crystal & space group & case & functional & remark & result \\
\hline
ZrAuZn$_{2}$ & Fm-3m, No. 225 & (110)-oriented surface, 6.7 Å thick film & PET-OMAD-S (machine-learned potential) & - & surface energy 1.32 J/m² \\
Pd3Au3Ag & P63/m & (0001) surface, 11.7 Å film & BEEF-vdW & - & DOS within ~0.2 eV of E$_{F}$ 0.627 states/eV per atom \\
MgLaNiAl & Cmc21 & - & DFT (PBEsol) & without LO-TO splitting & highest optical phonon frequency at Γ 285 cm⁻¹ \\
TaW5 & C2/m & - & EAM (force field) & - & lowest ω$_{opt}$(Γ) (< 0 if imaginary) 121.0 cm⁻¹ \\
Ba$_{3}$SrRh$_{4}$Co$_{4}$Sn$_{8}$ & I4mm, No. 107 & - & HISS & - & calculated bandgap 0.00 eV \\
RhPd$_{2}$ & I4/mmm, No. 139 & Hf$_{Rh}$, 1-in-9 replacement & r2SCAN meta-GGA & - & length of lattice vector a 2.751 angstrom; c-axis length 11.78 angstrom; average of the 12 shortest interatomic distances from the doping site 2.747 angstrom; relative change in volume per atom 1.038 % \\
WMoS3Se & P-3m1 & As substituting for Se, 1 in 6 & rVV10 & - & substitution energy 1.34 eV \\
ZrAgZn$_{2}$ & P4/mmm, No. 123 & - & OFR2 & - & DOS within ~0.4 eV of E$_{F}$ 0.556 states/eV per atom \\
NbIr$_{7}$ & Fm-3m, No. 225 & V$_{Ir}^{0}$ (next to 12 Ir), 32-atom host supercell & OFR2 & - & DOS within ~0.4 eV of E$_{F}$ 0.776 states/eV per atom \\
Zn$_{6}$GeO$_{8}$ & Fm-3m, No. 225 & - & DFT (PBEsol) & - & refractive index difference n$_{e}$ − n$_{o}$ 0.000 \\
LaRuCoB$_{2}$ & I-4m2, No. 119 & - & BLYP & - & DOS within ~0.2 eV of E$_{F}$ 0.332 states/eV per atom \\
TaV$_{2}$N & C2/m, No. 12 & (001)-oriented surface, 11.2 Å thick film & r2SCAN meta-GGA & doubtful & work function Φ 3.69 eV \\
MnFe$_{2}$ZnN & P4/mmm, No. 123 & Mn$_{Zn}^{0}$, 30 atoms per supercell, pure elements as reference & DFT (PBEsol) & - & formation enthalpy 1.22 eV \\
Tl$_{2}$ZnF$_{4}$ & I4/mmm, No. 139 & (100)-oriented surface, 4.1 Å thick film & r2SCAN meta-GGA & - & IP 6.76 eV \\
MgZn3STe3 & Pm & - & DFT (PBEsol) & - & electron effective mass 0.12 m_0 \\
MoRu & C2, No. 5 & - & r2SCAN meta-GGA & - & mean atomic volume 14.6 Å^3/atom \\